First-principles data

- α-cristobalite SiO2(101) slab bearing 4.9 single silanols (≡Si-OH) per square nanometer of surface, band of the skeletal bend at C bonded to two C and Si (mixed with the C-C stretch of CH bonded to two C; antisymmetric Si-O stretch of O bonded to two Si; one mode per cell) at the reacting site after the step O-H* + SiPh(OMe)3 → O-SiPh(OMe)2* + MeOH, supercell cross-section 1.6 nm²: DFT-PBEsol (remark: not checked against measurements; the product may have lower forms) absolute IR intensity A per cell (E-field perpendicular to the surface) 8.5 km/mol
- amorphous Si3N4 surface carrying 4.3 × 10¹⁴ NH2/cm² and 4.3 × 10¹⁴ NH/cm², band of the rock of NH2 bonded to Si (the lower in wavenumber of 2 such; 4 modes per cell), supercell cross-section 1.2 nm²: DFT-PBEsol (remark: not checked against measurements; one small patch, and a learned potential made the glass; rough, from few k-points) IR band intensity per simulation cell (sum over both field directions parallel to the surface) 610 km/mol
- otherwise hydrogen-saturated 2×1 silicon (001) surface, band of the bend of GeH bonded to Ge and Si (the higher in wavenumber of 2 such; one mode per cell) at the reacting site after the step GeH3* → GeH* + H2(g) (at the two atoms of one dimer (Ge-GeH3 and Ge-H)), supercell cross-section 2.4 nm²: DFT-PBEsol (remark: not checked against measurements; the product may have lower forms; rough, from few k-points) IR band intensity per simulation cell (sum over both field directions parallel to the surface) 520 km/mol
- H-covered Ge(111), band of the rock of AsH2 bonded to Ge (one mode per cell) at the reacting site after the step AsH3(g) + H* → AsH2* + H2(g) (at a surface Ge atom), 1.2 nm² cell: rev-vdW-DF2 (remark: not checked against measurements; the product may have lower forms) absolute IR intensity A per cell (E-field perpendicular to the surface) 0.0 km/mol
- bare Ru(0001) surface, band of the antisymmetric N-C stretch of CH3 bonded to N (mixed with the skeletal bend at Hf bonded to three N and three Ru; one mode per cell) at the reacting site after the step Hf(NMe2)4 → Hf(NMe2)3* + NMe2*, supercell cross-section 1.0 nm²: DFT-PBEsol (remark: not checked against measurements; the product may have lower forms) absolute IR intensity A per cell (E-field perpendicular to the surface) 5.8 km/mol
- OH-terminated amorphous HfO2 (6.7 OH nm⁻²), band of the O-H stretch of OH bonded to Hf (one mode per cell), supercell cross-section 1.2 nm²: DFT-PBEsol (remark: not checked against measurements; one small patch, and a learned potential made the glass; rough, from few k-points) IR band intensity per simulation cell (sum over both field directions parallel to the surface) 8.6 km/mol
- hydroxylated (0001) surface of α-Al2O3 at a bridging OH coverage of 15.3 nm⁻², band of the O-H stretch of OH bonded to two Al (the higher in wavenumber of 2 such; 3 modes per cell) at the reacting site before the step O-H* + SiCl4 → O-SiCl3* + HCl, supercell cross-section 1.4 nm²: DFT-PBEsol (remark: not checked against measurements; rough, from few k-points) IR band intensity per simulation cell (sum over both field directions parallel to the surface) 15 km/mol